monoclinic hafnia [P2_1/c, no. 14], B_{Hf}, charge +1, spin 1, about C1 symmetry, nucleus: Hf with 7 O at 2.03 to 2.25 Å, 6.3 Å from the atom with the most spin by DFT-HSE06 (remark: a lower, rearranged state exists; the isotropic part lacks core polarization) → ¹⁷⁷Hf HFC principal value A_ii (lowest in magnitude) 13.0 MHz, hafnium-177 hyperfine interaction tensor eigenvalue with the middle absolute value 13.2 MHz, ¹⁷⁷Hf principal hyperfine coupling constant (largest in magnitude) 20.5 MHz